First-principles data

1. rhombohedral Li<sub>7</sub>N<sub>2</sub>Br (space group #166): r2SCAN+rVV10 mass density 2.10 g/cm³, energy above the lowest-energy combination of other phases 4 meV atom⁻¹, energy of cohesion 2.96 eV per atom
2. LiIO4 (space group P21/c): rev-vdW-DF2 magnetization M 0.00 μB per atom